[PBEsol] AlBN2 in P3m1, +1.5% biaxial strain in the (0001) plane: a-axis length = 2.894 angstrom, cell length c = 4.640 angstrom, mass per unit volume = 3.247 g cm⁻³, mean distance to the closest neighbouring atom = 1.650 angstrom, shortest B nearest-neighbour distance = 1.517 angstrom, longest B–X distance (X = first-shell neighbor) = 1.517 angstrom
[TM] Mo2RuCo3 in R-3m: total magnetic moment per atom = 0.7 Bohr magnetons per atom
[r²SCAN] LaYbH2O4 in Pm, -2.4% biaxial strain in the (100) plane: strong-absorption edge at α = 10 × 10⁴ cm⁻¹ = 5.487 eV, power reflection coefficient at 589 nm = 10.31 %, 589 nm refractive index = 1.946, extinction coefficient at 589 nm = 0.000, 193 nm refractive index = 2.522, extinction coefficient at 193 nm = 0.569
[r²SCAN] Ir4Ni2Pd3 in Immm: density of states within about 0.2 eV of the Fermi energy = 1.519 states/eV per atom
[r²SCAN] C15 ZrFe2, -1.5% biaxial strain in the (001) plane, other dimensions held: density of states within about 0.2 eV of the Fermi energy = 0.523 states/eV per atom, electron spin polarization in an energy window around EF = -3.22 %, max. atomic spin moment ms = 2.167 μ_B; vs measured: unstrained ZrFe2 (MgCu2 type, Fd-3m): ordered moment = 1.56 μB (for Fe)
[MACE-MPA-0 (machine-learned potential)] BaCa3Rh6Cu2 in R3m, -2.4% uniaxial strain along [0001]: mean atomic volume = 18 Å³/atom
[r²SCAN] Zr6InBi in Pm-3: mean atomic volume = 23 Å³/atom
[LDA] WMoO6 in R3m (remark: doubtful: it includes the strain energy of another functional's geometry): E_f = -2.4 eV/atom